At the rVV10 level, trigonal Ga3In3S3SeTe2 [P31m, trigonal] shows an atomic volume of 28 Å³ per atom.
At the GGA-PBEsol level, hexagonal B2Ru3Sc [P6/mmm, hexagonal] shows a DOS near EF (about ±0.2 eV) of 0.600 states/eV per atom, a polycrystalline shear modulus in the Voigt-Reuss-Hill approximation of 114.7 GPa, an aggregate Young's modulus Y (VRH) of 298.6 GPa, an elastic stiffness coefficient c11 of 377.0 GPa, an elastic stiffness coefficient c12 of 206.9 GPa and an elastic stiffness coefficient c13 of 157.9 GPa.
According to DFT-LDA, orthorhombic CuSe [Pmmn, orthorhombic] (with the lattice vectors of CuTe) has a DOS near EF (about ±0.2 eV) of 0.681 states/eV per atom.
According to HSE06 hybrid DFT, tetragonal Mg2O3Zn [P4/nmm, tetragonal] has a calculated band-gap energy of 4.1 eV.
At the r2SCAN meta-GGA level, tetragonal Ba2Ge2RhRu [P-4m2, tetragonal] (remark: doubtful: it relaxed to a cell whose proportions differ from the given one's by over 8%) shows an atomic volume of 29 Å³ per atom.
According to HSE12, tetragonal Ag3CaSr2 [P4/mmm, tetragonal] has a calculated band-gap energy of 0.0 eV.
According to r2SCAN meta-GGA, rhombohedral Hf3S8Ti [R-3m, rhombohedral] has a calculated band-gap energy of 0.5 eV.
At the HSE06+BSE level, tetragonal GaO4V [I4_1/amd, tetragonal] (under 6 GPa pressure) shows an Eb^exc of the direct-exciton ground state of 1.082 eV, an energy of the first bright exciton of 3.625 eV and a refractive index n at 589 nm with electron-hole interaction of 2.299.